* B4 ZnO, vanadium at the zinc position, charge +1, spin 1, about C3v symmetry, nucleus: Zn with 4 O at 1.95 to 2.02 Å, 3.27 Å from the atom with the most spin, mean of 6 alike: PBEsol on HSE06 geometries (remark: the isotropic part lacks core polarization) a_iso(⁶⁷Zn) 5.86 MHz, axial hyperfine parameter b(⁶⁷Zn) (where A∥ = a + 2b) 0.18 MHz